Computed values

According to PBEsol, MnFe11Pt4Pd2Ni2 [I4mm] has an average DOS within approximately ±0.4 eV of the Fermi level of 0.990 states/eV per atom, a spin polarization ratio near the Fermi energy of -24.52 % and a maximum local spin moment of 2.944 Bohr magnetons. At the HSE06 level, Ti8Ru3Ag [P4/mmm] shows an average DOS within approximately ±0.4 eV of the Fermi level of 0.594 states/eV per atom, a Hill shear modulus of 84.89 GPa, a Hill Young's modulus E_H of 215.8 GPa, a single-crystal elastic constant C11 of 331.0 GPa, a single-crystal elastic constant C12 of 76.54 GPa and a single-crystal elastic constant C13 of 101.5 GPa. At the rev-vdW-DF2 level, TaMo3S4Te4 [Pm] shows an average DOS within approximately ±0.4 eV of the Fermi level of 0.311 states/eV per atom. At the SG4 level, TiAu4 [Pnma] shows an average DOS within approximately ±0.4 eV of the Fermi level of 0.452 states/eV per atom. According to r2SCAN, In5GaAs2Sb4 [Pm] (+0.5% uniaxial strain along [010]) (remark: doubtful) has an average DOS within approximately ±0.4 eV of the Fermi level of 0.455 states/eV per atom. At the rev-vdW-DF2 level, NbSn3S2Se6 [P2/m] shows an average DOS within approximately ±0.4 eV of the Fermi level of 0.300 states/eV per atom. At the AM05 level, Mg5Ni6Al [Immm] shows an average DOS within approximately ±0.4 eV of the Fermi level of 0.515 states/eV per atom. At the r²SCAN+D3(BJ) level, ReWMo2Se8 [Imm2] shows an average DOS within approximately ±0.4 eV of the Fermi level of 0.223 states/eV per atom. At the PBEsol level, Ir3CuZn4 [Cmcm] shows an average DOS within approximately ±0.4 eV of the Fermi level of 0.442 states/eV per atom. According to LDA, NbPt4Se8Te2 [P3m1] ((0001) in-plane biaxial strain of +1.6%) has an average DOS within approximately ±0.4 eV of the Fermi level of 0.381 states/eV per atom. According to LDA (VWN), Ni6CoSi7 [P4/mmm] (cell parameters taken from Ru6CoSi7) has an average DOS within approximately ±0.4 eV of the Fermi level of 0.485 states/eV per atom. According to PBEsol, Ba3CaSn2O9 [P-3m1] ((10-10) in-plane biaxial strain of -2%) has an average DOS within approximately ±0.4 eV of the Fermi level of 0.816 states/eV per atom, an energy relative to the unstrained structure of 7.106 meV atom⁻¹ and a mean biaxial stress (tension positive) of -3.624 GPa. According to PBEsol+D3(BJ), Cd2GeSe4 [Aem2] has an average DOS within approximately ±0.4 eV of the Fermi level of 0.103 states/eV per atom. At the PBEsol level, Y2ScFe9 [R-3m] shows an average DOS within approximately ±0.4 eV of the Fermi level of 1.068 states/eV per atom, a spin polarization ratio near the Fermi energy of -13.56 % and a maximum local spin moment of 1.795 Bohr magnetons. At the PBEsol level, ZrIr2SiGe [I4mm] shows an average DOS within approximately ±0.4 eV of the Fermi level of 0.359 states/eV per atom. At the PBEsol level, Fe6In2SnPb3 [Imm2] (at 9 gigapascals) (remark: not the ground state) shows an average DOS within approximately ±0.4 eV of the Fermi level of 0.699 states/eV per atom, a spin polarization ratio near the Fermi energy of -43.04 % and a maximum local spin moment of 1.784 Bohr magnetons. At the LDA level, WHfSSe2Te [P3m1] shows an average DOS within approximately ±0.4 eV of the Fermi level of 0.257 states/eV per atom. According to PBEsol, FePtPdNi [Pmm2] (-1.2% biaxial strain in the (100) plane) has an average DOS within approximately ±0.4 eV of the Fermi level of 0.940 states/eV per atom, a spin polarization ratio near the Fermi energy of -56.29 %, a maximum local spin moment of 3.195 Bohr magnetons, an energy relative to the unstrained structure of 3.753 meV atom⁻¹ and a mean biaxial stress (tension positive) of -3.613 GPa. According to r2SCAN, Sn4SbAs2 [Ama2] has an average DOS within approximately ±0.4 eV of the Fermi level of 0.379 states/eV per atom. At the PBEsol level, GdZn2SiGe [P4/mmm] shows an average DOS within approximately ±0.4 eV of the Fermi level of 0.600 states/eV per atom, a spin polarization ratio near the Fermi energy of -47.22 % and a maximum local spin moment of 6.744 Bohr magnetons. According to vdW-DF3-opt1, Hf3Co2Ni2Si5 [Pmm2] (at 8 gigapascals) has an average DOS within approximately ±0.4 eV of the Fermi level of 0.577 states/eV per atom. At the r²SCAN+rVV10 level, HfRhGe [Pnma] shows an average DOS within approximately ±0.4 eV of the Fermi level of 0.582 states/eV per atom. At the LDA level, FePt5 [Cmmm] (spin-restricted) shows an average DOS within approximately ±0.4 eV of the Fermi level of 1.814 states/eV per atom. At the MS-B86bl level, LaMnAl6 [P4/mmm] (ferromagnetic (001) planes stacked antiferromagnetically) shows an average DOS within approximately ±0.4 eV of the Fermi level of 0.383 states/eV per atom and a maximum local spin moment of 2.778 Bohr magnetons.